DFT results

Compound	Case	Functional	Remark	Change in adsorption energy from the clean surface (positive if weaker) [eV]
CuCl on Al-terminated theta-phase CuAl2(001) with a preadsorbed C2H5 density of 6.2 × 10¹⁴ cm⁻²	supercell area of 1.46 nm²	r2SCAN+rVV10//rev-vdW-DF2	the same calculation in rev-vdW-DF2 missed its lab check on clean surfaces; the surface itself rearranges; an adsorbed state may be short-lived; the layer has a lower arrangement that the search missed	0.64
Rh(C2H4)2(acac) adsorbed on Rh(111) precovered with 10.2 O per nm²	1.57 nm² cell, acac: acetylacetonate	RPBE//rev-vdW-DF2	the same calculation in rev-vdW-DF2 missed its lab check on clean surfaces; includes a transfer of charge that depends on the cell, and is probably overstated; it may split as it lands; it binds differently on the clean surface	-0.04